DFT results

Task: estimate the r²SCAN result for a Cu dopant on a Mn site (CuMn) in Ca₂MnSe₃ (Cmcm) (on 1 of 6 sublattice sites).
Answer: substitution energy 1.49 eV

Task: estimate the r²SCAN result for the (1 0 0) SrSnS₂ surface (Pmn2₁) (8.3 Å thin film).
Answer: ionization energy 4.58 eV

Q: What does r2SCAN+rVV10 give for Cu2HgIn2S5 (Cm)?
A: The calculated band gap is 0.00 eV.

Q: What does PBEsol give for the (110) surface of PdCd (P4/mmm) (8.5 Å film)?
A: The surface energy is 1.27 J/m2.

Task: estimate the r2SCAN+rVV10 result for the neutral Sc vacancy (VSc) (site 3 of 3) in Sc₅CuZn₄ (P4/mmm) (40-atom simulation cell, with respect to the elemental phases).
Answer: formation energy 2.16 eV

Q: What does rVV10 give for a neutral Te vacancy (site 2 of 8) in WTiMo2Te8 (P1) (24-atom cell) (remark: doubtful: it relaxed to a cell whose proportions differ from the given one's by over 8%)?
A: The density of states within about 0.4 eV of the Fermi level is 0.274 states/eV per atom.

Task: estimate the LDA result for the neutral Bi self-interstitial (Biᵢ) in BaRhBiO₆ (P312) (27-atom simulation cell, with respect to the elemental phases) (remark: doubtful: it includes the strain energy of another functional's geometry).
Answer: formation energy -2.91 eV

Task: estimate the LDA (VWN) result for a thin (001)-oriented layer of PbCl₂ (approximately 9 Å thick).
Answer: calculated smallest direct gap 3.564 eV

Q: What does SOGGA give for the (110) surface of VCrFe2 (F-43m) (8.0 Å film) (remark: doubtful: it includes the strain energy of another functional's geometry)?
A: The surface energy is 3.22 J/m2.

Task: estimate the MACE-MPA-0 (machine-learned potential) result for FePt₄Pd₄ (I4/mmm).
Answer: formation energy -0.11 eV/atom

Q: What does PBEsol+DMFT give for Ca₄Cu₂S₅O (C2/m)?
A: The largest lasting moment of a d shell in the paramagnet is 0.000 μB and the largest instantaneous moment of a d shell is 0.404 μB.

Q: What does vdW-DF-C09 give for Cs₂TaVCl₁₂ (P2/m) (remark: doubtful: it relaxed to a cell whose proportions differ from the given one's by over 8%)?
A: The formation energy is -1.88 eV/atom.